DFT results

formula & space group & case & functional & chroma in the L*a*b* color space & solar-weighted absorptance of a planar surface [%] & T$_{vis}$ (10 nm film) [%] & hyperbolic window width ΔE [eV] \\
\hline
CsZr2Se6 & Immm & wavelength: 633, thickness: 10 & r²SCAN & 12 & 60 & 67 & 1.57 \\